Computed values

Calculations on rhombohedral ClF6Rb (R-3m, no. 166) with optB88-vdW (remark: doubtful) yield an electron band mass of 2.68 m₀.
With AM05, we obtain for tetragonal AlBa2ClO3 (P4/nmm, no. 129) an electron band mass of 0.58 m₀.
Calculations on monoclinic Ag3C6CsK2 (C2/m, no. 12) with r²SCAN (remark: doubtful) yield an electron band mass of 0.53 m₀.
Calculations on monoclinic AsLiSSe (Pm, no. 6) with r²SCAN yield an electron band mass of 0.11 m₀.
With PBEsol, we obtain for tetragonal K5ORbTe2 (I4mm, no. 107) an electron band mass of 0.27 m₀.
Calculations on KHI2 (P63/mmc) with rMGGAC yield an electron band mass of 1.34 m₀.
With PBEsol, we obtain for monoclinic Mg2V2O7 (magnesium pyrovanadate) (C2/m, no. 12) (remark: doubtful) an electron band mass of 2.25 m₀.
With mTASK, we obtain for monoclinic AuClI2Rb4 (P2/m, no. 10) (remark: doubtful) an electron band mass of 0.97 m₀.
With optB88-vdW, we obtain for rhombohedral Li2MgN2Zn (R3m, no. 160) an electron band mass of 0.17 m₀.
With GAM, we obtain for CsVF3 (Pm-3m) (remark: doubtful) an electron band mass of 2.93 m₀.
With rVV10, we obtain for monoclinic As3PS6 (P21, no. 4) an electron band mass of 1.15 m₀.
With BLYP, we obtain for monoclinic CdCu2SeSiTe3 (Cm, no. 8) an electron band mass of 0.06 m₀.
Calculations on tetragonal AgAl2AuSe4 (I-4, no. 82) with PBEsol yield an electron band mass of 0.08 m₀.
With r²SCAN, we obtain for hexagonal AsBMg3O3 (P63/mmc, no. 194) an electron band mass of 0.15 m₀.
Calculations on trigonal ScSiTe3 (P-31m, no. 162) with rVV10 yield an electron band mass of 0.52 m₀.
With r²SCAN, we obtain for tetragonal At2Cd (I-42d, no. 122) an electron band mass of 0.22 m₀.
Calculations on orthorhombic La4O4STe (Cmmm, no. 65) with r2SCAN+rVV10 yield an electron band mass of 0.74 m₀.
Calculations on trigonal GeIn2O6Si (P31m, no. 157) with WC yield an electron band mass of 0.27 m₀.
Calculations on Ca2C3 (Pnnm) with PBEsol yield an electron band mass of 0.70 m₀.
With r2SCAN+D3(BJ), we obtain for monoclinic I6LiNaZn2 (Cm, no. 8) an electron band mass of 0.36 m₀.
Calculations on monoclinic CrIn2N3 (C2/m, no. 12) with r²SCAN (remark: doubtful) yield an electron band mass of 0.38 m₀.
With mBEEF, we obtain for tetragonal Ag5BrI4 (I4/mmm, no. 139) (remark: doubtful) an electron band mass of 0.33 m₀.
With r²SCAN, we obtain for rhombohedral I6In2RbSc (R3, no. 146) (remark: doubtful) an electron band mass of 3.56 m₀.
Calculations on Ag3C3N3Te2S (Cm) with PBEsol (remark: doubtful: it relaxed to a cell whose proportions differ from the given one's by over 8%) yield an electron band mass of 0.35 m₀.